Computed values

| compound | symmetry | case | theory | remark | specific surface energy [J m⁻²] |
|---|---|---|---|---|---|
| LaAgAl4Ge2 | R-3m | (10-10) surface, 3.7 Å film | r2SCAN | doubtful: it includes the strain energy of another functional's geometry | 1.2 |
| AcOH | R-3m | (10-10) slab, film thickness 3.6 Å | HSE06 | doubtful: it includes the strain energy of another functional's geometry | 0.9 |
| CaMnRuGe<sub>2</sub> | I-4m2 | (100) slab, film thickness 4.0 Å | r2SCAN | doubtful: it includes the strain energy of another functional's geometry | 1.4 |
| MgLa2Y | I-4m2 | (100) surface, 9.9 Å film | r2SCAN+rVV10 | doubtful: it includes the strain energy of another functional's geometry | 0.9 |